Computed values

| formula | space group | case | functional | remark | result |
|---|---|---|---|---|---|
| reaction Ni(Me-amd)2(g) → Ni(s) + 2 CH3NC(CH3)NCH2(g) + H2(g) | - | Me-amd: N,N'-dimethylacetamidinate | ωB97M-V with measured sublimation enthalpies | this method missed its lab check | reaction enthalpy at 298 K 1.36 eV |
| amorphous In-Zn-O with In:Zn = 2:1 | - | O atom (bonded to 4 In; 3.04 Å from the defect) (the lower in coupling of 2 such) at an O vacancy holding two H (charge +2; as one H on metal and a hydroxyl; the missing O was bonded to 4 In; nearest metals In at 2.1 Å, In at 2.2 Å, In at 2.7 Å, In at 3.1 Å and In at 3.5 Å) | DFT-r2SCAN | such values missed their lab check; a learned potential made the glass | quadrupole coupling C_Q of ¹⁷O -2.40 MHz; field-gradient asymmetry η 0.32 |
| GaInZnO4 | R3m | substitutional Zr impurity at the In site | HSE06 + a hydrogenic model with r2SCAN's band mass | less sure for a partly filled d or f shell; the host's gap may be too narrow; this method missed its lab check | transition level above valence band (+1/0) 3.01 eV; transition level below conduction band (+1/0) 0.03 eV |
| amorphous In-Ga-Zn oxide (In:Ga:Zn = 4:2:3) | - | In atom (bonded to 6 O; 3.69 Å from the defect) at an O vacancy (charge +2; the missing O was bonded to 2 In and 1 Ga; nearest metals In at 2.3 Å, In at 2.3 Å, Ga at 2.4 Å, Zn at 2.6 Å and Zn at 3.4 Å) | DFT-r2SCAN | such values missed their lab check, which had only other elements; a learned potential made the glass | quadrupole coupling C_Q of ¹¹⁵In -174 MHz; field-gradient asymmetry η 0.32 |